DFT results

r²SCAN+rVV10 gives one Ne atom in vitreous GeS2 (static structure, most stable location in one simulation box, center-to-nearest-atom distance in undisturbed glass: 3.13 Å, shortest contact: Ne···S 3.15 Å) (remark: a learned potential made the glass) a Bader charge of Ne of -0.03 e, a largest displacement of an atom of the glass of 0.03 Å and a strain energy of the glass of 0.00 eV. r²SCAN+rVV10 gives one Ne atom in amorphous TiSi2O6 (at one cell's lowest site, centred 3.02 Å from the nearest atom of the undisturbed glass, closest contact Ne to O 3.02 Å, at rest) (remark: a learned potential made the glass) a Bader charge of Ne of -0.02 e, a largest displacement of an atom of the glass of 0.02 Å and a strain energy of the glass of 0.00 eV.